Simulation summary

| Crystal | Space group | Case | Method | Remark | Result |
|---|---|---|---|---|---|
| Ru2CoAl3 | P4/nmm | neutral C interstitial, 24-atom cell | LDA | - | average DOS within approximately ±0.4 eV of the Fermi level 0.462 states/eV per atom |
| monoclinic Ag5Lu | #12 | - | r²SCAN | - | average DOS within approximately ±0.4 eV of the Fermi level 0.383 states/eV per atom |
| Co5Si3 | P63/mcm | Al substituting for Co (8-fold site), 1 in 20 | HSE | - | average DOS within approximately ±0.4 eV of the Fermi level 0.126 states/eV per atom; spin polarisation near the Fermi level 27.37 %; net spin magnetic moment per cell 24 μ_B; max. atomic spin moment ms 1.764 μ_B |
| monoclinic Cr2FeTe4 | #12 | substitutional Sb impurity at the Te site (SbTe) (5-fold site), on 1 of 16 sublattice sites | HSE | - | average DOS within approximately ±0.4 eV of the Fermi level 0.178 states/eV per atom; spin polarisation near the Fermi level 50.78 %; net spin magnetic moment per cell 33.6 μ_B; max. atomic spin moment ms 3.442 μ_B |
| tetragonal AgY4 | #87 | substitutional Pb impurity at the Ag site (PbAg), on 1 of 5 sublattice sites | HLE17 | - | average DOS within approximately ±0.4 eV of the Fermi level 1.453 states/eV per atom |
| hexagonal dihafnium sulfide | #194 | substitutional Re impurity at the Hf site (ReHf), on 1 of 16 sublattice sites | r²SCAN+SOC | - | average DOS within approximately ±0.4 eV of the Fermi level 0.305 states/eV per atom |
| trigonal In3Pt2 | #164 | substitutional Ag impurity at the Pt site (AgPt), 16.7% Ag-doped | HSE | - | average DOS within approximately ±0.4 eV of the Fermi level 0.214 states/eV per atom |
| 6H-BaFeO3 | - | substitutional Ca impurity at the Ba site (CaBa) (site 2 of 2), on 1 of 6 sublattice sites | GGA-PBEsol | - | average DOS within approximately ±0.4 eV of the Fermi level 0.266 states/eV per atom; spin polarisation near the Fermi level -50.98 %; net spin magnetic moment per cell 19.99 μ_B; max. atomic spin moment ms 3.393 μ_B |
| La4CoSb2 | Cmmm | - | r²SCAN | - | average DOS within approximately ±0.4 eV of the Fermi level 0.628 states/eV per atom; highest zone-center phonon frequency of the computed cell 143.4 cm-1 |
| Sr2AuIn6 | P-3 | neutral In vacancy, 27-atom cell | HSE | - | average DOS within approximately ±0.4 eV of the Fermi level 0.406 states/eV per atom |
| hexagonal In2Pt3 | #194 | substitutional Re impurity at the Pt site (RePt), on 1 of 24 sublattice sites | HSE | - | average DOS within approximately ±0.4 eV of the Fermi level 0.223 states/eV per atom |
| tetragonal Ga2Ru2Sc | #127 | - | r²SCAN+D3(BJ)-ATM | - | average DOS within approximately ±0.4 eV of the Fermi level 0.369 states/eV per atom |
| FeIrO4 | I41md | neutral Ir vacancy, 24-atom cell | GGA-PBEsol | - | average DOS within approximately ±0.4 eV of the Fermi level 0.538 states/eV per atom; spin polarisation near the Fermi level 8.18 %; net spin magnetic moment per cell 0.668 μ_B; max. atomic spin moment ms 1.636 μ_B |
| orthorhombic Nb2S8WZr | #25 | - | GFN1-xTB (tight binding) | doubtful: it relaxed to a cell whose proportions differ from the given one's by over 8% | average DOS within approximately ±0.4 eV of the Fermi level 0.692 states/eV per atom |
| tetragonal AgCa2 | #139 | substitutional Mg impurity at the Ag site (MgAg), on 1 of 9 sublattice sites | GGA-PBEsol | - | average DOS within approximately ±0.4 eV of the Fermi level 0.855 states/eV per atom |
| orthorhombic BiGa3Pt4Sr2 | #21 | neutral Sr vacancy defect (VSr), cell size N_atoms = 30 | HSE | - | average DOS within approximately ±0.4 eV of the Fermi level 0.378 states/eV per atom |